## bare Co(0001) surface, surface Co atom (bonded to 9 Co, and to Al of the adsorbate; 0.2 Å below the adsorbate-free surface's top heavy atom) beside intact adsorbed AlCl3, adsorption density 1.19 nm⁻²
RPBE ΔSCF on r2SCAN+rVV10 geometries results
remark: its lab check passed, but had no case like this; at best metastable, as a reacted form is lower; about the mean of a spin-split line
ΔBE(Co 2p3/2) vs. the substrate peak: -0.09 eV

## clean (010)-oriented NiSi surface (Pnma convention, b shorter than a and c), Co atom (bonded to 3 C, and to 2 Si and 2 Ni of the surface) of intact adsorbed CoCp(CO)2, adsorption density 0.89 nm⁻²
r2SCAN ΔSCF on r2SCAN+rVV10 geometries results
remark: not checked against measurements; the thin slab distorts; the surface is metastable, as it has a lower form; partly dissociated, with a bond stretched by over 18%; less sure for a transition metal in a compound
core-level Co 2p3/2 binding-energy shift (relative to Co bonded to 7 C in gaseous CoCp(CO)2, after adding the adsorbate-free surface's work function): -2.76 eV
initial-state part of the Co 2p3/2 shift (relative to Co bonded to 7 C in gaseous CoCp(CO)2, after adding the adsorbate-free surface's work function): 0.16 eV
final-state (screening) part of the Co 2p3/2 shift (relative to Co bonded to 7 C in gaseous CoCp(CO)2, after adding the adsorbate-free surface's work function): -2.92 eV

## pristine p(2×2)-reconstructed Ge(100) with buckled dimers, Co atom (bonded to 5 C and Co, and to Ge of the surface) of intact adsorbed dicobalt hexacarbonyl tert-butylacetylene, adsorption density 0.78 nm⁻²
r2SCAN ΔSCF on r2SCAN+rVV10 geometries results
remark: not checked against measurements; partly dissociated, with a bond stretched by over 18%; less sure for a transition metal in a compound
core-level Co 2p3/2 binding-energy shift (relative to Co bonded to 5 C and Co in gaseous CCTBA): -1.79 eV
initial-state part of the Co 2p3/2 shift (relative to Co bonded to 5 C and Co in gaseous CCTBA): -0.06 eV
final-state (screening) part of the Co 2p3/2 shift (relative to Co bonded to 5 C and Co in gaseous CCTBA): -1.73 eV

## bare monoclinic-phase HfO2 (-111) substrate, Co atom (in C11H10Co2O5; bonded to 5 C and Co) of the adsorbed product of the step CCTBA → CO* + C11H10Co2O5* (CCTBA dissociates at its Co-C bond), adsorption density 0.76 nm⁻²
HSE06 ΔSCF on r2SCAN+rVV10 geometries results
remark: not checked against measurements; the product may have lower forms; less sure for a transition metal in a compound
core-level Co 2p3/2 binding-energy shift (relative to Co bonded to 5 C and Co in gaseous CCTBA): -0.73 eV

## hydroxylated monoclinic ZrO2(-111) surface (4.5 bridging OH/nm²), Co atom (bonded to 5 C and Co; one of 2 alike) of intact adsorbed dicobalt hexacarbonyl tert-butylacetylene, adsorption density 0.75 nm⁻²
HSE06 ΔSCF on r2SCAN+rVV10 geometries results
remark: not checked against measurements; at best metastable, as a reacted form is lower; less sure, as electrons probably drifted into a level that the hole pulls down; less sure for a transition metal in a compound
core-level Co 2p3/2 binding-energy shift (relative to Co bonded to 5 C and Co in gaseous CCTBA): -0.60 eV